Simulation summary

formula; space group; system; functional; remark; surface energy [J/m²]
thallium indium diselenide (0001); R-3m; -; r²SCAN+rVV10; may be polar; 0.62
SrLa2Ga2O7 (1 0 3); I4/mmm; -; r2SCAN; -; 1.27
Zn3BN3 (10-10); P63/m; -; r2SCAN; -; 1.10
TiTaMo4 (0 1 0); Cmmm; -; r2SCAN; -; 3.21
Cs3Sc8Zr4O8N8; R-3m; (0001) surface; r²SCAN+rVV10; -; 0.38
ScReC2; P63/mmc; (20-23) surface; r2SCAN; -; 2.59
Ca2Rh3Ir3B4 (1 0 -1); P2/m; -; r2SCAN; -; 2.17
sodium bismuth sulfide (1 0 0); Fdd2; -; r2SCAN; -; 0.35
C40 chromium disilicide (11-20); -; no spin; r2SCAN; -; 2.26
perovskite SrRhO3 (1 0 0); Pnma; -; r2SCAN; -; 1.24
MgWN2 (1 0 -1); P21/m; -; r2SCAN; -; 1.25
AcAlO3 (2 1 0); Pm-3m; -; r2SCAN; -; 1.62
Mg5RhPd5Pb (0 0 1); Pmmm; -; r2SCAN; -; 0.67
GaAlO3 (1 0 0); P2/c; -; r2SCAN; -; 1.69
CuBi (0 0 1); Pmma; -; r²SCAN+rVV10; -; 0.23
Pt4Ge; I4/m; (321) surface; r2SCAN; perhaps lowered by a distortion; 1.12
Li2CuGa4 (1 0 4); P4/mmm; -; r2SCAN; -; 0.75
CuMnS2 (1 1 -3); C2/m; -; r2SCAN; -; 0.47
CaV3O8 (1 1 -2); C2/m; -; r2SCAN; -; 0.45
AgInSeS; I212121; (011) surface; r²SCAN+rVV10; -; 0.50
B2 iron monosilicide (1 1 0); -; no spin; PBEsol; -; 1.99
La6Rh5 (1 0 2); Pnnm; -; r2SCAN; -; 0.99
Ge2SiSe4Br4 (0 2 1); P2221; -; r²SCAN+rVV10; -; 0.12
RuTaO4; I41md; (110) surface; r2SCAN; -; 1.53
CuBe4CoO6 (11-23); P63/mmc; no spin; r²SCAN+U; may be polar; 2.09
Hg2Al2S5 (1 1 0); C2; -; r2SCAN; -; 0.45
Mg2ZrN2 (10-12); P-3m1; -; r²SCAN+rVV10; -; 1.17
Ba2MnPd2 (0001); P-3m1; -; r²SCAN+rVV10; -; 0.28
LiCo2Ni6Ga9As2 (1 1 0); P2/m; no spin; PBEsol; -; 1.29
Ti3Os5Ge2 (01-18); R-3m; -; r2SCAN; may be polar; 3.04
Nb3WIr2Pt6 (0 1 0); Pmm2; -; r2SCAN; -; 2.48
KMoReO7; Cmc21; (150) surface; r²SCAN+U+rVV10; -; 0.42